Compound & Space group & Method & Result \\
\hline
Sr$_{2}$PdGa & Amm2, no. 38 & r2SCAN+rVV10 & heat of formation -0.55 eV per atom \\
Ca$_{7}$AgPt$_{24}$O$_{48}$ & Cmmm, no. 65 & DFT (r2SCAN) & calculated E$_{g}$ 0.00 eV \\